Calculated properties

Within HSE06 hybrid DFT, a stack of monoclinic HfO2(001) between TaN(001) electrodes (interface 1) (remark: one small model of the interface; this method failed its lab check on electron barriers) is found to have an E_F − E_VBM of the oxide of 4.72 eV.
amorphous ZrO₂ between (001)-oriented TiN electrodes (interface 1) was studied in GGA-PBEsol (remark: one small model of the interface; the same calculation in HSE06 failed its lab check on electron barriers), where its E_F − E_VBM of the oxide equals 2.83 eV.